First-principles data

formula & space group & case & theory & result \\
\hline
tetragonal Rb2NaZnF6 & I4/mmm, #139 & on the lattice of K2NaZnF6 & PET-MAD-S 1.6 (machine-learned potential) & shear modulus (Hill average) 28.46 GPa; Young's modulus (Hill average) 74.10 GPa; Poisson's ratio (Hill average) 0.302; longitudinal speed of sound in a polycrystal 4.744 km/s; transverse speed of sound in a polycrystal 2.528 km/s; elastic Debye temperature 349.6 K \\
Ta3W3Cr2 & Immm & on the lattice of Ta3W3Mo2 & HSE06 & density of states within about 0.2 eV of the Fermi level 0.499 states/eV per atom \\